monoclinic Pt3SnSe6 in Pm (ISPIN = 1) was studied in r2SCAN+rVV10, where its calculated density equals 9.01 g/cm3, its atomisation energy per atom equals 4.26 eV per atom and its DOS at EF equals 0.075 per eV per atom.
Within r2SCAN, YGaMoO6 in Pc is found to have a calculated density of 5.45 g/cm3, a signed distance to the hull of all other phases (positive above) of 156 meV atom⁻¹ and an atomisation energy per atom of 5.81 eV per atom.
triclinic Sr2AgF7 in P-1 was studied in r2SCAN, where its calculated density equals 4.17 g/cm3, its signed distance to the hull of all other phases (positive above) equals 43 meV atom⁻¹ and its atomisation energy per atom equals 4.25 eV per atom.
Within r2SCAN, trigonal Y3N in P3m1 is found to have a calculated density of 4.90 g/cm3, an atomisation energy per atom of 5.24 eV per atom and a DOS at EF of 0.46 per eV per atom.
Ba2VP4 in I-42d was studied in r2SCAN, where its calculated density equals 3.92 g/cm3, its signed distance to the hull of all other phases (positive above) equals 180 meV atom⁻¹ and its atomisation energy per atom equals 4.07 eV per atom.
Within r2SCAN+rVV10, tetragonal InAlSb2 in P-4m2 is found to have a calculated density of 5.04 g/cm3, a signed distance to the hull of all other phases (positive above) of 8 meV atom⁻¹ and an atomisation energy per atom of 3.21 eV per atom.
Within r2SCAN, cubic CrSi in P213 is found to have a calculated density of 5.39 g/cm3, an atomisation energy per atom of 4.25 eV per atom and a DOS at EF of 0.392 per eV per atom. Experimentally, CrSi (P213) has a density of 5.43 g/cm³ (cubic, theoretical density).
Within r2SCAN, triclinic Ga6B in P1 is found to have a calculated density of 5.77 g/cm3, a signed distance to the hull of all other phases (positive above) of 85 meV atom⁻¹, an atomisation energy per atom of 3.23 eV per atom and a DOS at EF of 0.16 per eV per atom.
Within r2SCAN, orthorhombic Sr2CaH6 in Pnma is found to have a calculated density of 2.97 g/cm3, a signed distance to the hull of all other phases (positive above) of 9 meV atom⁻¹ and an atomisation energy per atom of 2.84 eV per atom.
Within r2SCAN, triclinic Th14Hf7TiO44 in P1 is found to have a calculated density of 9.57 g/cm3, a signed distance to the hull of all other phases (positive above) of 42 meV atom⁻¹ and an atomisation energy per atom of 7.88 eV per atom.
Within r2SCAN, orthorhombic Ta2PtSn3 in Cmcm is found to have a calculated density of 11.88 g/cm3, a signed distance to the hull of all other phases (positive above) of 194 meV atom⁻¹, an atomisation energy per atom of 5.32 eV per atom and a DOS at EF of 0.37 per eV per atom.
orthorhombic RaAg2Au4 in Pmc21 was studied in r2SCAN, where its calculated density equals 13.11 g/cm3, its signed distance to the hull of all other phases (positive above) equals 24 meV atom⁻¹, its atomisation energy per atom equals 3.33 eV per atom and its DOS at EF equals 0.33 per eV per atom.